DFT results

When unstrained SiC (cubic, F-43m) is measured, the smallest direct gap is 6.0 eV (300 K).
Q: What does GW (G0W0 from PBEsol) give for SiC (P-6m2) (under uniaxial strain of +2% in the [1-100] direction)?
A: The computed minimum direct band gap is 2.575 eV.

Task: estimate the HSE06@PBE result for CsKGe2Cl6 (P4/mmm) (at 1.5 gigapascals).
Answer: computed minimum direct band gap 0.752 eV